First-principles data

crystal; space group; system; functional; remark; result
Pt3Te5Se; R3; -; r²SCAN+D3(BJ); doubtful; average DOS within approximately ±0.2 eV of the Fermi level 0.397 states/eV per atom
tetragonal SRO; I4/mcm; under biaxial strain of -0.5% in the (110) plane; PET-OMat-S (machine-learned potential); without LO-TO splitting; highest optical phonon frequency at Γ 641 cm^-1